DFT results

Calculations on interstitial H at the Σ3 (112)[1-10] symmetric tilt grain boundary in diamond-cubic Si (charge 0, one solute atom per 1.45 nm²) with DD-PBE0 (remark: not checked against measurements) yield a segregation energy from an interstitial site in bulk Si (negative if bound) (most stable site) of -0.58 eV.